First-principles data

When the short-circuited Mo(110)/Pca2_1-Hf0.5Zr0.5O2(001)/Mo(110) heterostructure (8 cation planes thick, ordered alloy, bcc Mo strained to fit the film, abrupt single-domain model, polarization counted from cubic fluorite, polarized from bottom to top, with one O moved from the film's outermost layer into the electrode at the bottom interface, one per 79 Å², neutral cell) is calculated with r2SCAN+rVV10 (remark: not checked against measurements), the Bader electron transfer ΔN (defect → bottom-electrode atoms) is -0.25 and the insertion depth of the moved O relative to the first metal plane of the electrode is 0.80 angstrom.

We ran r2SCAN+rVV10 on a shorted capacitor of wurtzite Al0.67Sc0.33N (0001) between Mo(110) electrodes (8 cation planes thick, ordered alloy with zigzag chains of the rarer cation, bcc Mo strained to fit the film, abrupt single-domain model, polarized from bottom to top, with one N vacancy in the layer of cation plane 7 from the bottom, one per 83 Å², neutral cell) (remark: not checked against measurements) and found that its Bader electron transfer ΔN (defect → bottom-electrode atoms) is 0.10 and its electrons transferred from defect to top-electrode atoms (Bader) is 0.07.

When a short-circuited metal-ferroelectric-metal capacitor with (001)-oriented Pca21 Hf0.5Zr0.5O2 and IrAl(110) electrodes (8 cation planes thick, ordered alloy, CsCl-type IrAl strained to fit the film, abrupt single-domain model, polarization counted from cubic fluorite, polarized from bottom to top, with one O moved from the film's outermost layer into the electrode at the top interface, one per 79 Å², neutral cell) is calculated with r2SCAN+rVV10 (remark: not checked against measurements; an electrode reconstructed; the defect may be spread over several sites), the Bader electron transfer ΔN (defect → bottom-electrode atoms) is -0.12, the electrons transferred from defect to top-electrode atoms (Bader) is -0.64, the Bader atomic charge of the relocated O is -1.60 e and the insertion depth of the moved O relative to the first metal plane of the electrode is 1.17 angstrom.